Simulation summary

At the PET-OMat-S (machine-learned potential) level, CoCu in No. 194 shows a Hill shear modulus of 67.98 GPa, a Hill Young's modulus EH of 180.0 GPa, an elastic tensor component C11 of 288.4 GPa, an elastic tensor component C12 of 155.7 GPa, an elastic tensor component C13 of 90.08 GPa and an elastic tensor component C33 of 290.5 GPa. At the MACE-MPA-0+D3(BJ) (machine-learned potential) level, Hf4TeSe6S in No. 156 shows a Hill shear modulus of 24.03 GPa, a Hill Young's modulus EH of 55.57 GPa, a frequency of the highest optical mode at Γ in the computed cell of 289.7 1/cm and a Poisson's ratio from the Hill-averaged bulk and shear moduli of 0.156. According to PET-OMat-S (machine-learned potential), MnCo in No. 123 has a Hill shear modulus of 121.7 GPa, a Hill Young's modulus EH of 290.0 GPa, a Poisson's ratio from the Hill-averaged bulk and shear moduli of 0.191, an isotropic aggregate VP of 5.998 km s⁻¹, a vt (polycrystal) of 3.706 km s⁻¹ and an elastic-constant Debye temperature TD of 552.8 K. According to SevenNet-l3i5 (machine-learned potential), In3GaN2As2 in No. 6 has a Hill shear modulus of 18.49 GPa, a Hill Young's modulus EH of 50.70 GPa, a frequency of the highest optical mode at Γ in the computed cell of 439.4 1/cm, a formation energy referenced to the Pmn21 phases of In2NAs and Ga2NAs of 30.61 meV/atom, a Poisson's ratio from the Hill-averaged bulk and shear moduli of 0.371 and a Vickers hardness (empirical model) of 2.793 GPa. At the MACE-MPA-0 (machine-learned potential) level, Ta2NbWO8 in No. 2 (remark: doubtful: it relaxed to a cell whose proportions differ from the given one's by over 8%) shows a Hill shear modulus of 56.21 GPa, a Hill Young's modulus EH of 153.5 GPa, a frequency of the highest optical mode at Γ in the computed cell of 621.2 1/cm, a formation energy referenced to the C2/m phases of Nb3WO8 and Ta3WO8 of -18.38 meV/atom, a Poisson's ratio from the Hill-averaged bulk and shear moduli of 0.365 and an isotropic aggregate VP of 5.549 km s⁻¹. At the MACE-MPA-0+D3(BJ) (machine-learned potential) level, In3Al3SbP3As2 in No. 8 shows a Hill shear modulus of 29.47 GPa, a Hill Young's modulus EH of 77.89 GPa, a frequency of the highest optical mode at Γ in the computed cell of 420.6 1/cm, a formation energy referenced to the Cm phases of In3Al3P4As2 and In3Al3Sb4As2 of 6.912 meV/atom, a Poisson's ratio from the Hill-averaged bulk and shear moduli of 0.321 and a Vickers hardness (empirical model) of 4.450 GPa. At the DFT (LDA) level, InGa3Al2N6 in No. 156 shows a Hill shear modulus of 99.75 GPa, a Hill Young's modulus EH of 254.1 GPa, an elastic tensor component C11 of 328.9 GPa and an elastic tensor component C12 of 123.4 GPa. At the MACE-MPA-0 (machine-learned potential) level, Ni2Cu5 in No. 12 shows a Hill shear modulus of 55.65 GPa and a Hill Young's modulus EH of 147.8 GPa.